r2SCAN+rVV10 gives HfO2:Sc (Pca2₁, 12.5% cation-site substitution, 3.12% of O sites vacant for charge balance) (clamped to the polar phase's (111) plane at 0% biaxial strain, in its own lowest orientation, one quasi-random Hf28Sc4O62 cell) an effective CN of Sc of 6.1, an average bond length of Sc of 2.127 Å, an effective CN of Hf of 6.6, an average bond length of Hf of 2.126 Å, an effective CN of O of 3.4 and an average bond length of O of 2.126 Å.
r2SCAN+rVV10 gives Pca2₁ HfO2 with Sc on 6.25% and Mo on 3.12% of the cation sites (stress-free, one quasi-random Hf29Sc2MoO64 cell) an effective CN of Sc of 6.5, an average bond length of Sc of 2.147 Å, an effective CN of Hf of 6.7, an average bond length of Hf of 2.129 Å, an effective CN of Mo of 6.0 and an average bond length of Mo of 1.957 Å.
r2SCAN+rVV10 gives P42/nmc tetragonal ZrO2 containing 6.25% scandium and 3.12% tungsten on the metal sites (stress-free, one quasi-random Zr29Sc2WO64 cell) an effective CN of Sc of 6.4, an average bond length of Sc of 2.162 Å, an effective CN of Zr of 6.7, an average bond length of Zr of 2.154 Å, an effective CN of W of 4.1 and an average bond length of W of 1.828 Å.